Q: What does rev-vdW-DF2 give for an ordered monolayer of the silanetriol C18H40O3Si (O-H* + R-Si(OH)3 → O-Si(OH)2R* + H2O, R = octadecyl) on hydroxylated α-Al2O3(0001), with 15.3 bridging OH per nm² (remark: not checked against measurements; the silanes aren't cross-linked; a small difference, which magnifies errors)?
A: The ΔE per added molecule (3.41 → 5.11 molecules/nm², ΔE < 0 favorable) is -0.3 eV.

Q: What does r²SCAN+rVV10 give for an inhibitor layer of 1-hexyne (bound by BuCCH + OH* → C6H9* + H2O) on amorphous HfO2 with 6.7 OH per nm² (1.19 nm² cell) (remark: this method missed its lab check on layers' densities and losses; one patch of a glass that a learned potential made)?
A: The differential reaction energy per molecule between coverages of 0 and 0.8 nm⁻² is 0.37 eV, the differential reaction energy per molecule between coverages of 0.8 and 1.7 nm⁻² is 0.68 eV, the differential reaction energy per molecule between coverages of 1.7 and 2.5 nm⁻² is 0.65 eV, the differential reaction energy per molecule between coverages of 2.5 and 3.3 nm⁻² is 0.80 eV and the differential reaction energy per molecule between coverages of 3.3 and 4.2 nm⁻² is 1.02 eV.

Task: estimate the optB88-vdW//r²SCAN+rVV10 result for an inhibitor layer of aniline (bound by aniline + Cl* → C6H6N* + HCl) on Cl-covered α-cristobalite SiO2(101) (Cl coverage 4.9 nm⁻²) (1.63 nm² supercell) (remark: r2SCAN+rVV10 missed its lab check on layers' densities and losses; this layer may not form).
Answer: differential reaction energy per molecule between coverages of 3.7 and 4.3 nm⁻² -0.26 eV and differential reaction energy per molecule between coverages of 4.3 and 4.9 nm⁻² -0.27 eV

Task: estimate the r²SCAN+rVV10 on rev-vdW-DF2 geometries result for an ordered monolayer of the phosphonic acid C8H19O3P (R-PO(OH)2 → RPO3H* + ½ H2, R = octyl) on bare Cu(100) surface (remark: not checked against measurements; a small difference, which magnifies errors; at one density or more, a proton has passed between the heads, so the equation gives their average form).
Answer: ΔE per added molecule (4.51 → 5.26 molecules/nm², ΔE < 0 favorable) -2.2 eV